Calculated properties

crystal	case	method	remark	result
InGaZnO4 quenched into the amorphous state at 3 K ps⁻¹	Ga atom (bonded to 4 O; 3.50 Å from the defect) at an O vacancy (charge 0; the missing O was bonded to 1 In, 1 Ga and 1 Zn; nearest metals Ga at 1.5 Å, Zn at 1.8 Å, In at 1.8 Å, In at 3.4 Å and Zn at 3.4 Å)	r2SCAN meta-GGA	such values missed their lab check; a learned potential made the glass	⁷¹Ga quadrupole coupling constant (C_Q) 15.3 MHz; EFG tensor asymmetry 0.58
amorphous Ga2O3	Ga atom (bonded to 4 O; 3.79 Å from the defect) at an O vacancy holding two H (charge 0; as two H on metals; the missing O was bonded to 3 Ga; nearest metals Ga at 1.8 Å, Ga at 1.8 Å, Ga at 2.5 Å, Ga at 3.1 Å and Ga at 3.5 Å)	HSE06 on r2SCAN geometries	such values missed their lab check; a learned potential made the glass; the sign means little, as η is near 1	⁷¹Ga quadrupole coupling constant (C_Q) -12.8 MHz
a-In-Ga-O (cation ratio In:Ga = 1:1)	Ga atom (bonded to 4 O at 1.83 to 1.89 Å), undefected host, quenched structure no. 4	LAK on r2SCAN geometries	such values missed their lab check; a learned potential made the glass	⁷¹Ga quadrupole coupling constant (C_Q) -19.1 MHz
amorphous In-Ga-Zn oxide (In:Ga:Zn = 1:3:2)	Ga atom (bonded to 4 O at 1.81 to 1.89 Å) (the lower in coupling of 2 such), defect-free, quenched sample 7	LAK on r2SCAN geometries	such values missed their lab check; a learned potential made the glass	⁷¹Ga quadrupole coupling constant (C_Q) -6.6 MHz